Q: What does r2SCAN+rVV10 give for the etch step (*Ge)3Ge• + BCl3(g) → (*Ge)3GeCl + BCl2(g) (the dangling bond taking Cl from BCl3) on Ge(111), with one H on each top Ge atom (1.25 nm² cell)?
A: The equilibrium length of the product's new Ge-Cl bond is 2.20 Å.